DFT results

Compound  Space group  System  Functional  Remark  Result
HfMo5Ga2  P-4m2  -  DFT (r2SCAN)  without LO-TO splitting  top zone-centre optical mode 283 cm^-1
B3N2P  I-4m2  at 12 GPa  DFT-PBEsol  -  min. optical phonon freq. at Γ (imag. as negative) 349.1 cm^-1
Ti3AlC  Pm-3m  -  DFT-PBEsol  -  V/N 14.2 Å^3/atom
tetragonal AlMo$_2$Ti$_3$  P4/mmm  -  DFT (r2SCAN)  -  V/N 16.0 Å^3/atom
rhombohedral Zn$_4$CdS$_3$Te$_2$  R3m  pressurized to 1 GPa  DFT-PBEsol  -  min. optical phonon freq. at Γ (imag. as negative) 26.55 cm^-1
C5Si3  Amm2  -  DFT-PBEsol  without LO-TO splitting  top zone-centre optical mode 962 cm^-1
Ag2TlBiI4Br2  P1  -  MACE-MPA-0+D3(BJ) (machine-learned potential)  -  G$_H$ 4.04 GPa; isotropic Young's modulus in the Voigt–Reuss–Hill (VRH) scheme 11.18 GPa; isotropic Poisson ratio (VRH) 0.385; polycrystalline P-wave velocity 1.924 km/s; transverse acoustic velocity v$_T$ in polycrystalline form 0.832 km/s; elastic-constant Debye temperature T$_D$ 84.04 K
orthorhombic Au$_2$KRbSeS  Amm2  -1% biaxial strain parallel to (001)  hybrid DFT (HSE06)  -  calculated band gap 2.82 eV
tetragonal SnCa$_8$GeP$_2$  I4/mmm  -  hybrid DFT (HSE06)  -  polycrystalline P-wave velocity 5.245 km/s; transverse acoustic velocity v$_T$ in polycrystalline form 3.058 km/s; elastic-constant Debye temperature T$_D$ 325.3 K
tetragonal Ca$_3$BeO$_4$  I$\bar{4}$2m  -  DFT (LDA)  -  V/N 12.3 Å^3/atom
rhombohedral AlBP$_2$  R3m  uniaxially strained by +2% along [0001]  r²SCANh  -  calculated band gap 1.17 eV
orthorhombic CuCaO$_2$  Cmmm  -  DFT-PBEsol  -  near-Fermi-level density of states (DOS, window half-width ≈ 0.4 eV) 0.187 states/eV per atom
monoclinic Al$_3$Sc$_3$PNO$_6$  Cm  -  DFT (r2SCAN)  -  V/N 11.9 Å^3/atom
monoclinic Ni$_{10}$PtFe  C2/m  -  hybrid DFT (HSE06)  -  near-Fermi-level density of states (DOS, window half-width ≈ 0.4 eV) 0.213 states/eV per atom; spin polarisation near the Fermi level -1.52 %; maximum site-projected spin moment 3.474 μB
rhombohedral SnZn$_2$SiO$_6$  R3  -  DFT (r2SCAN)  -  min. optical phonon freq. at Γ (imag. as negative) 111.3 cm^-1; orientationally averaged electronic relative permittivity ε$_r$,∞ 4.037; isotropically averaged refractive index n(λ → ∞) 2.009; birefringence (n$_e$ − n$_o$) -0.033
tetragonal Sc$_2$CdSe$_4$  P$\bar{4}$2m  at the lattice parameters of CdGa$_2$Se$_4$  TASK  -  calculated minimum direct band gap 2.748 eV
tetragonal CuBaSeF  P4/nmm  -  DFT-PBEsol  -  V/N 19.7 Å^3/atom
monoclinic ThK$_2$I$_2$Br$_4$  C2/m  -  rev-vdW-DF2  -  V/N 42.7 Å^3/atom
AgInSe2  P3m1  -  r²SCAN+SOC  doubtful  mean Fermi velocity ⟨v$_F$⟩ 2.621 10⁵ m/s
tetragonal Al$_3$Rh$_2$Mn  P4/mmm  -  PBEsol+SOC  -  net magnetization 0.37 μB per atom
trigonal AlIn$_2$N$_2$P  P3m1  -  PET-OMat-S (machine-learned potential)  -  G$_H$ 38.03 GPa; isotropic Young's modulus in the Voigt–Reuss–Hill (VRH) scheme 101.0 GPa; elastic modulus C$_{11}$ 147.5 GPa; elastic modulus C$_{12}$ 69.35 GPa; elastic modulus C$_{13}$ 64.47 GPa; elastic modulus C$_{33}$ 196.0 GPa
orthorhombic Bi$_4$Te$_3$O$_4$  Amm2  -  DFT (r2SCAN)  without LO-TO splitting  top zone-centre optical mode 371 cm^-1
rhombohedral CdZnCsBO$_3$Cl$_2$  R3  -  DFT-PBEsol  -  V/N 24.5 Å^3/atom
B3NP2  Imm2  +3% uniaxial strain along [010], other dimensions held  DFT-PBEsol  -  calculated minimum direct band gap 0.696 eV
trigonal Al$_3$InSc$_2$N$_6$  P$\bar{3}$m1  -0.8% biaxial strain parallel to (0001)  DFT (r2SCAN)  -  unit-cell edge length a 3.027 angstrom; c lattice constant 14.99 angstrom; density ρ 5.161 g/cm^3; mean NN distance 2.113 angstrom; minimum distance from Sc to its nearest neighbors 2.200 angstrom; first-shell Sc bond distance (max.) 2.201 angstrom
Ag2CdGeSe2Te2  C2  -  DFT-PBEsol  doubtful: the gap is so narrow that the bands may be crossed or inverted  calculated minimum direct band gap 0.056 eV
monoclinic VTiS$_4$  P2/m  -  vdW-DF-C09  -  near-Fermi-level density of states (DOS, window half-width ≈ 0.2 eV) 0.586 states/eV per atom; spin polarisation near the Fermi level 14.09 %; maximum site-projected spin moment 0.253 μB
rhombohedral HfIn$_2$N$_2$  R$\bar{3}$m  -  rVV10  -  min. optical phonon freq. at Γ (imag. as negative) 23.17 cm^-1
tetragonal WTa$_2$HfO$_{10}$  P4mm  sheared by +5.4% between the [110] and [001] axes  DFT-PBEsol  without LO-TO splitting  top zone-centre optical mode 1019 cm^-1
Sr3Si5  P-62m  -  r²SCAN+D3(BJ)  -  near-Fermi-level density of states (DOS, window half-width ≈ 0.2 eV) 0.332 states/eV per atom
tetragonal Ga$_2$Mn$_2$YC  P4/mmm  uniaxially strained by -3% along [100]  PBEsol+SOC  -  net magnetization 0.34 μB per atom
trigonal MoW$_3$Se$_2$Te$_6$  P3m1  -  r²SCAN+rVV10  -  unit-cell edge length a 3.474 angstrom; c lattice constant 27.93 angstrom; density ρ 8.937 g/cm^3; mean NN distance 2.676 angstrom; minimum distance from W to its nearest neighbors 2.571 angstrom; first-shell W bond distance (max.) 2.712 angstrom